Simulation summary

1. NiAs-type SnCu, +1% uniaxial strain along [0001]: LAK density of states within about 0.2 eV of the Fermi energy 0.292 states/eV per atom, average band velocity magnitude at EF 11.69 10⁵ m/s
2. trigonal AlTlNP in #156: DFT (LDA) density of states within about 0.2 eV of the Fermi energy 0.478 states/eV per atom, average band velocity magnitude at EF 5.092 10⁵ m/s